Computed values

1. InMe3 adsorbed on bare θ-TaN(0001), ending in Ta, coverage 1.12 per nm², intact: rev-vdW-DF2 (remark: the surface is metastable, as it has a lower form; at best metastable, as a reacted form is lower in r2SCAN+rVV10) shortest bond from adsorbate C to surface Ta 2.82 Å